HSEsol gives SrPbHfTiO6 in I-4 (remark: doubtful: it includes the strain energy of another functional's geometry) an enthalpy of mixing ΔH_mix from the I4/m end members Sr2HfTiO6 and Pb2HfTiO6 of -0.673 meV atom⁻¹.